Computed values

amorphous In-Ga-Zn-O (In:Ga:Zn = 2:3:1), Ga atom (bonded to 4 O; 3.89 Å from the defect) at an O vacancy (charge +2; the missing O was bonded to 1 In, 1 Ga and 1 Zn; nearest metals Zn at 1.7 Å, Ga at 1.9 Å, In at 2.3 Å, Ga at 3.5 Å and Ga at 3.8 Å) by LAK on r2SCAN geometries (remark: such values missed their lab check; a learned potential made the glass) => gallium-71 quadrupolar coupling C_Q 15.5 MHz
amorphous In-Ga-Zn-O (In:Ga:Zn = 3:1:2), Ga atom (bonded to 4 O; 3.78 Å from the defect) at interstitial H (charge +1; as a hydroxyl; nearest metals Zn at 2.4 Å, Zn at 2.5 Å, Zn at 2.7 Å, Zn at 2.8 Å and Ga at 3.1 Å) by HSE06 on r2SCAN geometries (remark: such values missed their lab check; a learned potential made the glass; the sign means little, as η is near 1) => gallium-71 quadrupolar coupling C_Q -13.3 MHz
amorphous In-Ga-O with In:Ga = 1:5, Ga atom (with a share of the trapped electrons; neighbours O at 1.84, 1.86 and 1.87 Å; nearest metal In at 2.58 Å; 1.82 Å from the defect) at an O vacancy holding one H (charge -1; as H on metal; the missing O was bonded to 1 In and 2 Ga; nearest metals Ga at 1.8 Å, In at 2.1 Å, Ga at 2.1 Å, Ga at 3.4 Å and Ga at 3.6 Å) by HSE06 on r2SCAN geometries (remark: such values missed their lab check; a learned potential made the glass; metals trap two of the electrons, and in HSE06 such forms are almost never as stable as charge +1) => gallium-71 quadrupolar coupling C_Q 20.7 MHz, η (EFG) 0.67
amorphous In-Ga oxide (In:Ga = 1:2), Ga atom (bonded to 5 O; 3.77 Å from the defect) at an O vacancy with one H 3.6 Å away (charge -1; as H on metal; the missing O was bonded to 1 In and 2 Ga; the metals nearest to the vacant site are In at 1.5 Å, Ga at 1.7 Å, In at 2.5 Å, Ga at 3.0 Å and Ga at 3.3 Å) by r2SCAN meta-GGA (remark: such values missed their lab check; a learned potential made the glass; metals trap two of the electrons, and in HSE06 such forms are almost never as stable as charge +1) => gallium-71 quadrupolar coupling C_Q -23.2 MHz, η (EFG) 0.53
amorphous Ga-Zn oxide (Ga:Zn = 5:1), Ga atom (bonded to 4 O; 3.90 Å from the defect) at interstitial H (charge -1; as H on metal; nearest metals Ga at 1.7 Å, Ga at 1.8 Å, Ga at 2.8 Å, Ga at 3.0 Å and Ga at 3.6 Å) by LAK on r2SCAN geometries (remark: such values missed their lab check; a learned potential made the glass; usually not the lowest form at this charge; includes a lasting rearrangement of the glass) => gallium-71 quadrupolar coupling C_Q 25.8 MHz
amorphous In-Ga-Zn-O (In:Ga:Zn = 1:2:1), Ga atom (bonded to 5 O at 1.85 to 2.15 Å), no defects, quench #7 by r2SCAN meta-GGA (remark: such values missed their lab check; a learned potential made the glass) => gallium-71 quadrupolar coupling C_Q -22.9 MHz, η (EFG) 0.88
amorphous Ga-Zn oxide (Ga:Zn = 1:1), Ga atom (bonded to 5 O; to 4 O without the defect; 3.86 Å from the defect) at interstitial H (charge -1; as a hydroxyl; nearest metals Ga at 2.5 Å, Zn at 2.6 Å, Zn at 2.7 Å, Ga at 2.7 Å and Ga at 3.6 Å) by r2SCAN meta-GGA (remark: such values missed their lab check; a learned potential made the glass; metals trap two of the electrons; includes a lasting rearrangement of the glass) => gallium-71 quadrupolar coupling C_Q 18.4 MHz, η (EFG) 0.54
amorphous In-Ga-Zn-O (In:Ga:Zn = 1:4:1), Ga atom (bonded to 5 O at 1.89 to 2.02 Å), no defects, quench #3 by r2SCAN meta-GGA (remark: such values missed their lab check; a learned potential made the glass) => gallium-71 quadrupolar coupling C_Q -12.3 MHz, η (EFG) 0.41